When Ag$_3$VTe$_4$ (P$\bar{4}$3m, #215) is calculated with rSCAN, the theoretical smallest direct gap is 0.739 eV.
When Ti$_4$Pt$_3$NiGe$_4$ (R3m, #160) is calculated with r2SCAN0, the theoretical smallest direct gap is 2.484 eV.
We ran r2SCAN+SOC on Rb2TeO3 (P321) (+0.75% biaxial strain in the (0001) plane) and found that its theoretical smallest direct gap is 4.085 eV.
When ordered Na$_{0.5}$Li$_{0.5}$InSe$_2$ (I$\bar{4}$, #82) is calculated with MS2, the theoretical smallest direct gap is 2.009 eV.